Task: estimate the r2SCAN meta-GGA result for tetragonal Ag₁₆PbMg₇O₃₂ [No. 82].
Answer: net magnetization 0.0 μB/atom

Task: estimate the r2SCANh result for triclinic PbMg₁₅Ta₈N₂₄ [No. 1].
Answer: net magnetization 0.0 μB/atom

Task: estimate the r2SCAN meta-GGA result for tetragonal Zn₃P₂S₈ [No. 118].
Answer: net magnetization 0.0 μB/atom

Task: estimate the r2SCAN meta-GGA result for tetragonal Ta₅Mo₁₁ [No. 123].
Answer: net magnetization 0.0 μB/atom

Task: estimate the HSE06 hybrid DFT result for YInSe3 [Pnma].
Answer: net magnetization 0.0 μB/atom

Task: estimate the r2SCAN meta-GGA result for cubic GaCr₄Se₈ [No. 216].
Answer: net magnetization 0.8 μB/atom

Q: What does r2SCAN+rVV10 give for Rb2SbBr5 [Pnma]?
A: The net magnetization is 0.0 μB/atom.

Q: What does r2SCAN+U give for monoclinic ZnScMo₃O₈ [No. 9] (remark: the magnetic order is undecided)?
A: The net magnetization is 0.0 μB/atom.

Task: estimate the r2SCAN meta-GGA result for cubic CrAl₇ [No. 225].
Answer: net magnetization 0.4 μB/atom

Task: estimate the r2SCAN meta-GGA result for orthorhombic Li₅RhZn₂ [No. 55].
Answer: net magnetization 0.0 μB/atom

Q: What does r2SCAN meta-GGA give for tetragonal ZrAg₂ [No. 139]?
A: The net magnetization is 0.0 μB/atom.

Q: What does r2SCAN+rVV10 give for cubic K₂Sn₂O₃?
A: The net magnetization is 0.0 μB/atom.